Calculated properties

Ir(111) slab with a p(2×2) array of O adatoms in threefold fcc positions (¼ monolayer), surface Ir atom (bonded to 9 Ir, and to F of the adsorbate; 1.2 Å below the adsorbate-free surface's top heavy atom; one of 2 alike) beside intact adsorbed TaF5, coverage 0.98 × 10¹⁴ cm⁻²; RPBE ΔSCF on r2SCAN+rVV10 geometries (remark: its lab check passed, but had no case like this; a bond of the surface opens); Ir 4f7/2 BE (vs. EF, one-point calibration to experiment) 60.55 eV; ΔEB(Ir 4f7/2) relative to the substrate line -0.26 eV
the aqueous oxidation of the Si-Si bond of SiF3-SiH2SiH3 (a cluster model of silicon) by HO2⁻, 3 further explicit waters, etchant at 1 mol/L, multistep oxidation; ωB97M-V/SMD//B3LYP-D4 (remark: this method missed its lab check; another path, with a much lower barrier, may be taken instead); Gibbs free energy barrier at 25 °C (largest rise from the reactants or any preceding minimum) 64.8 kJ mol⁻¹; log10 of the per-bond transition state theory rate in s⁻¹ at 25 °C in 1 M etchant 1.4
amorphous indium gallium zinc oxide with an atomic ratio of In:Ga:Zn = 2:1:3, Zn atom (neighbours O at 1.93, 2.02 and 2.05 Å; H at 1.59 Å; nearest metal In at 2.82 Å; 1.59 Å from the defect) at an O vacancy holding two H (charge 0; as two H on metals; the missing O was bonded to 1 Ga and 3 Zn; nearest metals Zn at 1.9 Å, Zn at 2.0 Å, Zn at 2.5 Å, Ga at 3.2 Å and Zn at 3.3 Å); LAK on r2SCAN geometries (remark: such values missed their lab check; a learned potential made the glass); ⁶⁷Zn quadrupole coupling constant (C_Q) -27.6 MHz; asymmetry parameter of the nuclear quadrupole interaction 0.18
HfO2 in Pca21, La on Hf's site next to Ta on Hf's site, charge -3, spin 1/2, about C1 symmetry, nucleus: O with 2 Hf at 2.03 to 2.09 Å and 1 Ta at 2.09 Å, 2.09 Å from the atom with the most spin; DD-PBE0 on HSE06 geometries (remark: the electron may be partly the host's own); ¹⁷O hyperfine coupling (Axx + Ayy + Azz)/3 -0.64 MHz; anisotropic part b of the ¹⁷O hyperfine interaction (A∥ = a_iso + 2b) -3.94 MHz; nuclear quadrupole coupling constant of ¹⁷O 2.44 MHz; Voronoi spin population of the atom 0.038 electrons
reaction Ru(cymene)(chd)* → Ru(chd)* + cymene* on Ru(0001) precovered with 5.0 O per nm², 1.59 nm² cell, chd: 1,3-cyclohexadiene, cymene: p-cymene; RPBE//rev-vdW-DF2 (remark: the clean surface's value is doubtful; DFT didn't follow the whole path); difference in gas-referenced transition-state energy between the covered and clean surfaces (covered − clean) 0.41 eV
Ni(CH2CHCH2)Cp adsorbed on Al/Ni-terminated NiAl(110) precovered with 5.3 CH3 per nm², surface cell area 0.94 nm²; optB88-vdW//rev-vdW-DF2 (remark: the same calculation in rev-vdW-DF2 missed its lab check on clean surfaces); E_f vs. gas-phase Ni(CH2CHCH2)Cp -0.86 eV; change in adsorption energy relative to the clean surface (positive = weaker binding) -0.16 eV
Mg at the Ta-terminated Cu(111)/B1-TaN(111) coincidence interface, 1 solute per 0.72 nm², 13:9 surface unit cell match, twist angle 13.9°, TaN strain -2.3% and -2.3%; r2SCAN meta-GGA (remark: this method missed its lab check; an idealized interface, with no sites tried inside the TaN; the partner has distorted; the conductor would break within itself first); Rice-Wang change in work of separation per solute atom, solute on the TaN fracture surface (negative if embrittling) -0.58 eV; change in Griffith work of interfacial separation due to the solute, per unit area, solute on the TaN free surface after cleavage -0.13 J/m^2
amorphous indium gallium zinc oxide with an atomic ratio of In:Ga:Zn = 1:3:6, Zn atom (bonded to 4 O at 1.93 to 2.02 Å), defect-free, melt-quenched sample 8; HSE06 on r2SCAN geometries (remark: such values missed their lab check; a learned potential made the glass); ⁶⁷Zn quadrupole coupling constant (C_Q) 14.9 MHz
non-crystalline Ga-Zn oxide of metal composition Ga:Zn = 5:1, Ga atom (bonded to 4 O; 3.97 Å from the defect) at interstitial H (charge -1; as H on metal; nearest metals Ga at 1.6 Å, Ga at 2.7 Å, Ga at 3.2 Å, Ga at 3.2 Å and Zn at 3.4 Å); LAK on r2SCAN geometries (remark: such values missed their lab check; a learned potential made the glass; usually not the lowest form at this charge; includes a lasting rearrangement of the glass; the sign means little, as η is near 1); quadrupole interaction constant C_Q of the ⁷¹Ga nucleus 13.8 MHz
gas-phase dissociative ionization e⁻ + V(NtBu)I3 → VI3 + NtBu⁺ (rearranged) + 2 e⁻; r2SCAN-D4//ωB97X-D3(BJ) (remark: not checked against measurements; the double hybrid and the other functionals disagree); thermochemical reaction threshold ΔE(0 K) 10.20 eV
potassium interstitial in amorphous SnO2, q = +1 e, Fermi level in mid-gap, arithmetic mean over the global-minimum sites of the cells; DD-PBE0 on r2SCAN geometries (remark: not checked against measurements; a learned potential made the glass); incorporation energy relative to an isolated K atom -3.78 eV
uncoated AlN(10-10) substrate, ordered monolayer of the carboxylic acid C12H24O3 (R-COOH → RCOO* + H*, R = 11-hydroxyundecyl, H* on a surface anion); r2SCAN+rVV10 on rev-vdW-DF2 geometries (remark: this kind of calculation missed its lab check); grafting density giving the lowest per-molecule energy (of 2.59, 3.24 and 4.32) 3.24 molecules/nm²